CH$_3$CH$_2$NHCH$_3$ adsorbed on the Ru (0001) facet | rev-vdW-DF2 | ΔZPE of adsorption: 0.04 eV | net charge of the adsorbed species by Bader analysis: 0.10 e | Δφ on adsorption at 1.02 nm² per adsorbate: -1.17 eV | wavenumber of the stiffest harmonic adsorbate mode: 3257 cm^-1
chd adsorbed on Si-terminated tetragonal MoSi2(112), chd: 1,3-cyclohexadiene | rev-vdW-DF2 | ΔZPE of adsorption: 0.05 eV | net charge of the adsorbed species by Bader analysis: -1.06 e | Δφ on adsorption at 1.24 nm² per adsorbate: -0.38 eV | wavenumber of the stiffest harmonic adsorbate mode: 3077 cm^-1
HF adsorbed on Rh(111) | rev-vdW-DF2 | ΔZPE of adsorption: 0.01 eV | net charge of the adsorbed species by Bader analysis: -0.09 e | Δφ on adsorption at 1.01 nm² per adsorbate: 0.62 eV | wavenumber of the stiffest harmonic adsorbate mode: 3511 cm^-1
adsorbed Ta(CH$_3$)$_3$Cl$_2$ species on the N-terminated (10$\bar{1}$1) facet of ε-phase TaN | rev-vdW-DF2 (remark: some starts fell apart, so it may be short-lived) | ΔZPE of adsorption: 0.05 eV | net charge of the adsorbed species by Bader analysis: -0.73 e | Δφ on adsorption at 1.12 nm² per adsorbate: 0.51 eV | wavenumber of the stiffest harmonic adsorbate mode: 3054 cm^-1
SiClF3 adsorbed on Si-terminated C54-TiSi2(111) | rev-vdW-DF2 | ΔZPE of adsorption: 0.02 eV | net charge of the adsorbed species by Bader analysis: -0.05 e | Δφ on adsorption at 1.36 nm² per adsorbate: 0.03 eV | wavenumber of the stiffest harmonic adsorbate mode: 961 cm^-1
CO2 adsorbed on Si-terminated tetragonal WSi2(112) | rev-vdW-DF2 | ΔZPE of adsorption: 0.01 eV | net charge of the adsorbed species by Bader analysis: -1.48 e | Δφ on adsorption at 1.24 nm² per adsorbate: 0.23 eV | wavenumber of the stiffest harmonic adsorbate mode: 1289 cm^-1
C$_2$H$_4$ adsorbed on the Mo (110) facet | rev-vdW-DF2 | ΔZPE of adsorption: -0.03 eV | net charge of the adsorbed species by Bader analysis: -0.78 e | Δφ on adsorption at 1.12 nm² per adsorbate: -0.37 eV | wavenumber of the stiffest harmonic adsorbate mode: 2987 cm^-1
BH2N(CH3)2 adsorbed on W(110) | rev-vdW-DF2 | ΔZPE of adsorption: 0 eV | net charge of the adsorbed species by Bader analysis: -0.65 e | Δφ on adsorption at 1.14 nm² per adsorbate: -0.79 eV | wavenumber of the stiffest harmonic adsorbate mode: 3008 cm^-1
N$_2$ on the mixed aluminum/scandium-terminated Al$_3$Sc (111) surface | rev-vdW-DF2 | ΔZPE of adsorption: 0.06 eV | net charge of the adsorbed species by Bader analysis: -3.18 e | Δφ on adsorption at 1.16 nm² per adsorbate: -0.11 eV | wavenumber of the stiffest harmonic adsorbate mode: 875 cm^-1
NO on the Si-terminated (111) surface of NiSi$_2$ | rev-vdW-DF2 (remark: the surface itself rearranges) | ΔZPE of adsorption: 0.06 eV | net charge of the adsorbed species by Bader analysis: -2.13 e | Δφ on adsorption at 1.15 nm² per adsorbate: 0.36 eV | wavenumber of the stiffest harmonic adsorbate mode: 718 cm^-1
adsorbed RhF$_4$ on the Si-terminated (011) surface of MnP-type RhSi (axis convention b < a < c) | rev-vdW-DF2 | ΔZPE of adsorption: 0.02 eV | net charge of the adsorbed species by Bader analysis: -1.89 e | Δφ on adsorption at 1.58 nm² per adsorbate: 0.38 eV | wavenumber of the stiffest harmonic adsorbate mode: 523 cm^-1
(CH$_3$)$_3$CNH$_2$ adsorbed on the Cu (111) facet | rev-vdW-DF2 | ΔZPE of adsorption: 0.04 eV | net charge of the adsorbed species by Bader analysis: 0.08 e | Δφ on adsorption at 0.9 nm² per adsorbate: -1.25 eV | wavenumber of the stiffest harmonic adsorbate mode: 3358 cm^-1
CO2 adsorbed on Al-terminated Al3Ti(110) | rev-vdW-DF2 | ΔZPE of adsorption: -0.01 eV | net charge of the adsorbed species by Bader analysis: -1.76 e | Δφ on adsorption at 1.4 nm² per adsorbate: 0.31 eV | wavenumber of the stiffest harmonic adsorbate mode: 1209 cm^-1
C2H4 adsorbed on Si-terminated NbSi2(10-12) | rev-vdW-DF2 | ΔZPE of adsorption: 0.05 eV | net charge of the adsorbed species by Bader analysis: -1.21 e | Δφ on adsorption at 1.53 nm² per adsorbate: -0.39 eV | wavenumber of the stiffest harmonic adsorbate mode: 2973 cm^-1
Al(CH$_2$CHCH$_2$)(N(CH$_3$)$_2$)2 adsorbed at the RhAl(110) facet with mixed aluminum and rhodium termination | rev-vdW-DF2 | ΔZPE of adsorption: 0.06 eV | net charge of the adsorbed species by Bader analysis: -0.22 e | Δφ on adsorption at 1.77 nm² per adsorbate: -0.88 eV | wavenumber of the stiffest harmonic adsorbate mode: 3050 cm^-1
SiH$_3$N(C(CH$_3$)(NCH$_3$))(CH$_3$) adsorbed on a nickel/silicon-terminated NiSi(111) slab | rev-vdW-DF2 (remark: some starts fell apart, so it may be short-lived) | ΔZPE of adsorption: 0.04 eV | net charge of the adsorbed species by Bader analysis: -1.39 e | Δφ on adsorption at 1.16 nm² per adsorbate: -1.04 eV | wavenumber of the stiffest harmonic adsorbate mode: 3025 cm^-1
SiO adsorbed on the Ir (111) facet | rev-vdW-DF2 | ΔZPE of adsorption: 0.05 eV | net charge of the adsorbed species by Bader analysis: 0.68 e | Δφ on adsorption at 1.03 nm² per adsorbate: 0.99 eV | wavenumber of the stiffest harmonic adsorbate mode: 1143 cm^-1
CH3CHO adsorbed on Co(0001) | rev-vdW-DF2 | ΔZPE of adsorption: 0.04 eV | net charge of the adsorbed species by Bader analysis: -0.54 e | Δφ on adsorption at 0.85 nm² per adsorbate: -0.68 eV | wavenumber of the stiffest harmonic adsorbate mode: 3017 cm^-1
CH$_3$NC(CH$_3$)NCH$_2$ adsorbed on the Ni (111) facet | rev-vdW-DF2 | ΔZPE of adsorption: 0.04 eV | net charge of the adsorbed species by Bader analysis: -0.51 e | Δφ on adsorption at 0.85 nm² per adsorbate: -1.53 eV | wavenumber of the stiffest harmonic adsorbate mode: 3070 cm^-1
HI adsorbed on Si-terminated ZrSi2(021) (axes c < a < b) | rev-vdW-DF2 | ΔZPE of adsorption: 0.03 eV | net charge of the adsorbed species by Bader analysis: -0.08 e | Δφ on adsorption at 0.92 nm² per adsorbate: -0.33 eV | wavenumber of the stiffest harmonic adsorbate mode: 1801 cm^-1
Al(CH$_3$)F$_2$ on the mixed aluminum/cobalt-terminated CoAl (110) surface | rev-vdW-DF2 (remark: some starts fell apart, so it may be short-lived) | ΔZPE of adsorption: 0.01 eV | net charge of the adsorbed species by Bader analysis: -0.36 e | Δφ on adsorption at 0.91 nm² per adsorbate: 0.09 eV | wavenumber of the stiffest harmonic adsorbate mode: 3010 cm^-1
SiH$_4$ on the Si-terminated (110) surface of Mo$_5$Si$_3$ | rev-vdW-DF2 (remark: some starts fell apart, so it may be short-lived) | ΔZPE of adsorption: 0.03 eV | net charge of the adsorbed species by Bader analysis: -0.31 e | Δφ on adsorption at 1.01 nm² per adsorbate: -0.18 eV | wavenumber of the stiffest harmonic adsorbate mode: 2122 cm^-1
Al[CH$_3$CH(CH$_2$)CH$_3$]2Br adsorbate on the Al-terminated Al$_3$Ta(110) slab | rev-vdW-DF2 (remark: some starts fell apart, so it may be short-lived) | ΔZPE of adsorption: -0.01 eV | net charge of the adsorbed species by Bader analysis: -0.85 e | Δφ on adsorption at 1.86 nm² per adsorbate: -0.05 eV | wavenumber of the stiffest harmonic adsorbate mode: 3000 cm^-1
Al(acac)(CH3)2 adsorbed on Al/Ir-terminated IrAl(110), acac: acetylacetonate | rev-vdW-DF2 (remark: a bond is so stretched that an adsorbate may be little more than its pieces) | ΔZPE of adsorption: 0.05 eV | net charge of the adsorbed species by Bader analysis: -0.87 e | Δφ on adsorption at 1.79 nm² per adsorbate: -0.56 eV | wavenumber of the stiffest harmonic adsorbate mode: 3030 cm^-1